gaseous SnH2Cl, name: chlorodihydridotin
functional: G0W0@ωB97X-D3(BJ)//ωB97X-D3(BJ)
remark: not checked against measurements
binding energy of occupied level 7 (counted from the highest, with levels of like energy grouped): 12.8 eV
binding energy of occupied level 8 (counted from the highest, with levels of like energy grouped): 12.9 eV
binding energy of occupied level 9 (counted from the highest, with levels of like energy grouped): 16.5 eV
binding energy of occupied level 10 (counted from the highest, with levels of like energy grouped): 17.2 eV
binding energy of occupied level 11 (counted from the highest, with levels of like energy grouped): 24.6 eV

gaseous PO(OMe), name: methoxooxophosphorus
functional: G0W0@ωB97X-D3(BJ)//ωB97X-D3(BJ)
binding energy of occupied level 7 (counted from the highest, with levels of like energy grouped): 16.7 eV
binding energy of occupied level 8 (counted from the highest, with levels of like energy grouped): 19.1 eV

gaseous MoO2H(iPr-amd), name: (N,N'-diisopropylacetamidinato)hydridodioxomolybdenum
functional: G0W0@ωB97X-D3(BJ)//ωB97X-D3(BJ)
remark: not checked against measurements
binding energy of occupied level 7 (counted from the highest, with levels of like energy grouped): 12.1 eV
binding energy of occupied level 8 (counted from the highest, with levels of like energy grouped): 12.2 eV
binding energy of occupied level 9 (counted from the highest, with levels of like energy grouped): 12.8 eV
binding energy of occupied level 10 (counted from the highest, with levels of like energy grouped): 12.8 eV
binding energy of occupied level 11 (counted from the highest, with levels of like energy grouped): 12.9 eV
binding energy of occupied level 12 (counted from the highest, with levels of like energy grouped): 13.0 eV

gaseous RuI4, name: ruthenium tetraiodide
functional: G0W0@ωB97X-D3(BJ)//ωB97X-D3(BJ)
remark: not checked against measurements
binding energy of occupied level 7 (counted from the highest, with levels of like energy grouped): 21.1 eV
binding energy of occupied level 8 (counted from the highest, with levels of like energy grouped): 21.5 eV

gaseous C2H5I, name: iodoethane
functional: G0W0@ωB97X-D3(BJ)//ωB97X-D3(BJ)
binding energy of occupied level 7 (counted from the highest, with levels of like energy grouped): 20.0 eV

gaseous CoBr(CO)2, name: bromodicarbonylcobalt
functional: G0W0@ωB97X-D3(BJ)//ωB97X-D3(BJ)
remark: not checked against measurements
binding energy of occupied level 7 (counted from the highest, with levels of like energy grouped): 10.0 eV
binding energy of occupied level 8 (counted from the highest, with levels of like energy grouped): 10.9 eV
binding energy of occupied level 9 (counted from the highest, with levels of like energy grouped): 10.9 eV
binding energy of occupied level 10 (counted from the highest, with levels of like energy grouped): 11.0 eV
binding energy of occupied level 11 (counted from the highest, with levels of like energy grouped): 11.2 eV
binding energy of occupied level 12 (counted from the highest, with levels of like energy grouped): 11.8 eV

gaseous Ti(OtBu), name: (tert-butoxo)titanium
functional: G0W0@ωB97X-D3(BJ)//ωB97X-D3(BJ)
remark: not checked against measurements; a ground state's spin is unsure
binding energy of occupied level 7 (counted from the highest, with levels of like energy grouped): 13.4 eV
binding energy of occupied level 8 (counted from the highest, with levels of like energy grouped): 14.1 eV
binding energy of occupied level 9 (counted from the highest, with levels of like energy grouped): 15.5 eV
binding energy of occupied level 10 (counted from the highest, with levels of like energy grouped): 16.0 eV
binding energy of occupied level 11 (counted from the highest, with levels of like energy grouped): 18.4 eV
binding energy of occupied level 12 (counted from the highest, with levels of like energy grouped): 22.5 eV

gaseous CoCp(PF3), name: (cyclopentadienyl)(trifluorophosphine)cobalt
functional: G0W0@ωB97X-D3(BJ)//ωB97X-D3(BJ)
remark: not checked against measurements
binding energy of occupied level 7 (counted from the highest, with levels of like energy grouped): 9.1 eV
binding energy of occupied level 8 (counted from the highest, with levels of like energy grouped): 9.2 eV
binding energy of occupied level 9 (counted from the highest, with levels of like energy grouped): 9.5 eV
binding energy of occupied level 10 (counted from the highest, with levels of like energy grouped): 9.8 eV
binding energy of occupied level 11 (counted from the highest, with levels of like energy grouped): 10.4 eV
binding energy of occupied level 12 (counted from the highest, with levels of like energy grouped): 10.7 eV